First-principles data

When ZrGa2-type TiAl2 is calculated with PET-OMAD-S (machine-learned potential) (remark: without LO-TO splitting), the top optical phonon is 346 cm⁻¹.